Computed values

* clean AlN(10$\bar{1}$0), surface Al atom (bonded to 3 N, and to C of the adsorbate; level with the adsorbate-free surface's top heavy atom; one of 2 alike) beside intact adsorbed RuCp2, 1.08 nm⁻² coverage: r2SCAN on r2SCAN+rVV10 geometries (remark: partly dissociated, with a bond stretched by over 18%) ground-state partial charge on Al from Bader analysis 2.37 e, q$_{Bader}$(Al) with the core hole (hole charge included) 2.49 e
* bare amorphous Al2O3, surface Al atom (bonded to 5 O; 0.9 Å below the surface's top heavy atom): r2SCAN on r2SCAN+rVV10 geometries (remark: one small patch, and a learned potential made the glass) ground-state partial charge on Al from Bader analysis 2.51 e, q$_{Bader}$(Al) with the core hole (hole charge included) 2.97 e